{"compound": "AlH2(N(CH3)3) adsorbed on Al-terminated Al3Ta(110)", "method": "rev-vdW-DF2", "d_min(Al–Ta), adsorbate Al to surface Ta [Å]": 2.66, "nearest-neighbour distance from adsorbate Al to surface Al [Å]": 2.66, "d_min(H–Al), adsorbate H to surface Al [Å]": 1.86, "d(Al–N) in the adsorbate [Å]": 2.08, "d(C–N) in the adsorbate [Å]": 1.49, "max. Al-H bond length (adsorbate) [Å]": 1.76}
{"compound": "AlCl3 adsorbed on bare θ-TaN(0001), ending in Ta", "system": "coverage 1.12 per nm², intact", "method": "vdW-DF2", "remark": "the surface is metastable, as it has a lower form; at best metastable, as a reacted form is lower in r2SCAN+rVV10", "d_min(Al_ads-Ta_surf) [Å]": 2.86}
{"compound": "AlCl3 adsorbed on bare Ta(110)", "system": "coverage 0.81 per nm², reacted: split into Al (on Ta) and 3 × Cl (on Ta), 3 Al-Cl bonds opened", "method": "vdW-DF2", "d_min(Al_ads-Ta_surf) [Å]": 2.70}